First-principles data

an O vacancy near the interface of HfO2/SiO2 on Si(001), 2.2 Å into the amorphous SiO2 from interface 4, the lower (001) face of Si against SiO2, at a site bonded to 2 Si
functional: HISS
remark: one site in one model; a nearby site is lower; a lower state of another sort isn't counted; the same calculation in HSE06 missed its lab check
defect effective U parameter centered on charge state +1: 0.42 eV

interstitial C near the interface of SiO2 on 4H-SiC(1-100), 1.1 Å into the amorphous SiO2 from interface 1, bonded to 1 C + 1 O at charge +2, bonded to 1 O + 2 Si at charge -2
functional: DFT (r2SCAN)
remark: one site in one model; includes a wider rearrangement of the stack; the same calculation in HSE06 missed its lab check
defect effective U parameter centered on charge state 0: 0.97 eV

an interstitial O2 molecule in amorphous In-Ga-Zn oxide (In:Ga:Zn = 2:1:2), at a site beside a void where it rests at charge 0 as a triplet O2 molecule, with O bonded to In at 2.57 Å, and O bonded to no metal
functional: hybrid DFT (HSE06)
remark: a learned potential made the glass; not checked against measurements, and a related check on crystals missed; one site in one model
defect correlation energy U_eff: 0.51 eV

peroxide defect (q = +2) formed by hole self-trapping in amorphous In-Zn oxide with In:Zn = 1:3, on atoms within a few Å of an O site at the top of the valence band, originally bonded to Zn at 1.96 Å, Zn at 2.03 Å, In at 2.17 Å, In at 2.18 Å
functional: DD-PBE0
remark: a learned potential made the glass; not checked against measurements, and a related check on crystals missed; a single hole may be bound too weakly; one site in one model; a lower form of another sort isn't counted
defect correlation energy U_eff: -0.80 eV

substitutional N on the O site in amorphous Ga-Zn-O (Ga:Zn = 5:1), O site originally coordinated by three Ga atoms at 1.81, 1.87 and 1.96 Å
functional: DD-PBE0
remark: a learned potential made the glass; not checked against measurements, and a related check on crystals missed; a single hole may be bound too weakly; one site in one model
defect correlation energy U_eff: 0.15 eV

O vacancy near the interface of SiO2 on Si(001) under 1.5% biaxial tension, 2-coordinated site (all Si) in amorphous SiO2, 2.7 Å away from interface 1
functional: hybrid DFT (HSE06)
remark: one site in one model; not converged with the cell's size; this method missed its lab check
defect effective U parameter centered on charge state +1: -2.99 eV

an interstitial O2 molecule in amorphous In-Ga oxide (In:Ga = 1:1), at a site beside a void where it rests at charge 0 as a triplet O2 molecule, with O bonded to In at 2.43 Å, and O bonded to In at 2.42 Å
functional: DD-PBE0
remark: a learned potential made the glass; not checked against measurements, and a related check on crystals missed; one site in one model
defect correlation energy U_eff: 0.79 eV

N_O in amorphous In-Ga-Zn-O (In:Ga:Zn = 3:1:1), O site originally coordinated by Ga (1.83 Å) and two In (2.07 and 2.20 Å)
functional: DFT (r2SCAN)
remark: a learned potential made the glass; not checked against measurements, and a related check on crystals missed; a single hole may be bound too weakly; one site in one model; in a larger cell the conduction band may take its electrons
defect correlation energy U_eff: 0.60 eV

interstitial O in amorphous In-Ga-Zn oxide (In:Ga:Zn = 5:1:3), at a site where it rests at charge 0 as a peroxide ion, with O bonded to Zn at 2.02 Å, Zn at 2.03 Å, In at 2.40 Å, and O bonded to In at 2.13 Å, In at 2.14 Å
functional: DFT (r2SCAN)
remark: a learned potential made the glass; not checked against measurements, and a related check on crystals missed; a single hole may be bound too weakly; one site in one model; includes a lasting rearrangement of the glass
defect correlation energy U_eff: -0.20 eV

nitrogen vacancy near the Al2O3/GaN(0001) interface, interface 1: Ga-polar GaN(0001) against Al2O3, site 1.5 Å into GaN with 4 Ga neighbours
functional: DFT (r2SCAN)
remark: one site in one model; the defect moves or rebonds away from this site; includes a wider rearrangement of the stack; the same calculation in HSE06 missed its lab check
defect effective U parameter centered on charge state +1: 2.80 eV
defect effective U parameter centered on charge state 0: -1.04 eV

H interstitial near SiO2 on both polar faces of GaN, 5.0 Å inside GaN from interface 1, where its (0001) Ga face meets SiO2, bonds to 1 N in charge state +1 and to 3 Ga in charge state -1
functional: hybrid DFT (HSE06)
remark: one site in one model; this method missed its lab check
defect effective U parameter centered on charge state 0: -1.89 eV

interstitial O in amorphous InGaZnO4 of low density (4.75 g/cm³), at a site where it rests at charge 0 as a peroxide ion, with O bonded to Ga at 1.90 Å, In at 2.28 Å, and O bonded to Zn at 2.15 Å, In at 2.25 Å, In at 2.26 Å
functional: hybrid DFT (HSE06)
remark: a learned potential made the glass; not checked against measurements, and a related check on crystals missed; a single hole may be bound too weakly; one site in one model; includes a lasting rearrangement of the glass
defect correlation energy U_eff: -0.80 eV

O vacancy in the vicinity of the a-InGaZnO4/a-SiO2 interface (model no. 2), z = 3.2 Å into a-InGaZnO4 (z = 0 at interface 1), bonding neighbors: 2 Ga, 1 Zn
functional: hybrid DFT (HSE06)
remark: one site in one model; a nearby site is lower; a lower state of another sort isn't counted; not converged with the cell's size; a lower structure may be missing; this method missed its lab check
defect effective U parameter centered on charge state +1: -0.48 eV

H interstitial at the SiO2/Si0.75Ge0.25(001) interface (Si0.75Ge0.25 strained to Si), 5.4 Å inside a-SiO2 from interface 1, coordinated by 1 O (q = +1) or 1 Si (q = -1)
functional: hybrid DFT (HSE06)
remark: one site in one model; its depth differs with its charge; this method missed its lab check
defect effective U parameter centered on charge state 0: -0.61 eV

an O vacancy near the interface of Hf0.5Zr0.5O2/SiO2 on Si(001), 0.9 Å into the amorphous Hf0.5Zr0.5O2 from interface 3, the second interface of SiO2 with Hf0.5Zr0.5O2, at a site bonded to 1 Si + 2 Zr
functional: TASK
remark: one site in one model; the same calculation in HSE06 missed its lab check
defect effective U parameter centered on charge state 0: 1.65 eV

interstitial O near the a-Al2O3/a-InGaZn4O7 interface, on the a-InGaZn4O7 side, 2.5 Å from interface 2, bonds to In: 3 at charge 0, 3 at charge -2
functional: DFT (r2SCAN)
remark: one site in one model; includes a wider rearrangement of the stack; the defect moves or rebonds away from this site; not converged with the cell's size; the same calculation in HSE06 missed its lab check
defect effective U parameter centered on charge state -1: -0.27 eV

N vacancy close to the Si3N4/Al0.25Ga0.75N interface for the two polar orientations of Al0.25Ga0.75N, 5.3 Å inside the a-Si3N4 layer, measured from interface 2 with the N-face (000-1) of Al0.25Ga0.75N, site bonded to 3 Si atoms
functional: HISS
remark: one site in one model; includes a wider rearrangement of the stack; a lower state of another sort isn't counted; the same calculation in HSE06 missed its lab check
defect effective U parameter centered on charge state +1: 3.10 eV
defect effective U parameter centered on charge state 0: -2.00 eV

O interstitial in amorphous In-Zn-O (In:Zn = 5:1), site that forms a peroxide in charge state 0, with one O bonded to In at 2.11 and 2.27 Å and the other to Zn at 2.15 Å and In at 2.23 and 2.23 Å
functional: DFT (r2SCAN)
remark: a learned potential made the glass; not checked against measurements, and a related check on crystals missed; a single hole may be bound too weakly; one site in one model
defect correlation energy U_eff: -0.27 eV

interstitial H near the interface of amorphous Hf0.5Zr0.5O2 on amorphous SiO2, 4.5 Å into the amorphous Hf0.5Zr0.5O2 from interface 1, bonded to 1 O at charge +2, bonded to 1 Hf + 1 Zr at charge -2
functional: hybrid DFT (HSE06)
remark: one site in one model; the H stays a proton, with its electrons on the stack's own atoms; this method missed its lab check
defect effective U parameter centered on charge state +1: 5.03 eV

N on O's site in amorphous In-Ga oxide (In:Ga = 2:1), at an O site originally bonded to Ga at 1.85 Å, In at 2.17 Å, In at 2.18 Å, Ga at 2.23 Å
functional: HSE06 (relaxed in HSE06)
remark: a learned potential made the glass; not checked against measurements, and a related check on crystals missed; one site in one model
defect correlation energy U_eff: -0.31 eV

O vacancy near the interface of SiO2 on a Si0.5Ge0.5(001) layer strained to the Si lattice, 2-coordinated site (all Si) in amorphous SiO2, 2.7 Å away from interface 1
functional: DFT (r2SCAN)
remark: one site in one model; not converged with the cell's size; the same calculation in HSE06 missed its lab check
defect effective U parameter centered on charge state +1: -2.08 eV

N vacancy near the interface, SiO2 on Si3N4, 3-coordinated site (all Si) in amorphous Si3N4, 3.6 Å away from interface 2
functional: hybrid DFT (HSE06)
remark: one site in one model; not converged with the cell's size; this method missed its lab check
defect effective U parameter centered on charge state 0: 1.30 eV

N on O's site in amorphous In-Ga-Zn oxide (In:Ga:Zn = 1:4:1), at an O site originally bonded to Ga at 1.83 Å, Ga at 1.87 Å, Ga at 1.97 Å
functional: HISS
remark: a learned potential made the glass; not checked against measurements, and a related check on crystals missed; a single hole may be bound too weakly; one site in one model
defect correlation energy U_eff: -0.04 eV

interstitial O in amorphous In-Ga-Zn-O with an In:Ga:Zn atomic ratio of 4:2:3, at a site where it rests at charge 0 as a peroxide ion, with O bonded to Ga at 1.96 Å, In at 2.19 Å, and O bonded to In at 2.09 Å, Zn at 2.19 Å, In at 2.64 Å
functional: DD-PBE0
remark: a learned potential made the glass; not checked against measurements, and a related check on crystals missed; a single hole may be bound too weakly; one site in one model; includes a lasting rearrangement of the glass
defect correlation energy U_eff: -0.10 eV